{"compound": "In2NSb(11-20) surface", "space_group": "R3m, rhombohedral", "system": "3.9 Å thin film", "method": "PBEsol", "ionisation energy [eV]": 4.97}
{"compound": "In3SSeTe", "space_group": "Cm, monoclinic", "system": "2D slab, 2 ML", "method": "LDA", "remark": "doubtful", "ionisation energy [eV]": 5.55}